| compound | functional | remark | result | experiment |
|---|---|---|---|---|
| Bi2Se3O10(110)/Se(10-10) heterojunction | r2SCAN+rVV10 with HSE06 band edges | - | valence offset (film less substrate) -2.09 eV | - |
| tetragonal zirconia-structured ZrO2(001)–Ag(111) interface | r2SCAN+rVV10 | this method failed a lab check: a work of adhesion's change between two substrates | work of separation 0.63 J/m²; work of adhesion (at most twice the metal's surface energy) 0.63 J/m²; contact angle 119 degrees | Ag on ZrO2: work of adhesion 0.43 J/m² (liquid metal) |